{"compound": "HfBr4 adsorbed on the amorphous Al2O3 surface carrying 7.2 OH per square nanometre", "system": "non-dissociative adsorption, θ = 0.90 nm⁻²", "method": "r2SCAN+rVV10", "remark": "one small patch, and a learned potential made the glass; the surface is metastable, as it has a lower form; a bond of the surface opens", "shortest Br_ads–Al_surf bond distance [angstrom]": 2.55, "shortest Hf_ads–O_surf bond distance [angstrom]": 2.19, "closest H···Br hydrogen-bonding contact, surface O-H as donor [angstrom]": 2.50, "largest change in d(Br–Hf) from the free to the adsorbed molecule [angstrom]": 0.271}
{"compound": "atomic Br adsorbed on Al-terminated γ-TiAl(110)", "method": "rev-vdW-DF2", "smallest bond length between Br of the adsorbate and Al of the surface [angstrom]": 2.57}
{"compound": "AlH(CH3)2Br adsorbed on Al-terminated Al3Ta(110)", "method": "rev-vdW-DF2", "smallest bond length between Br of the adsorbate and Al of the surface [angstrom]": 2.60, "smallest bond length between H of the adsorbate and Al of the surface [angstrom]": 1.73, "intra-adsorbate Al–Br bond length [angstrom]": 2.47, "intra-adsorbate Al–C bond length [angstrom]": 1.96, "intra-adsorbate Al–H bond length [angstrom]": 1.71}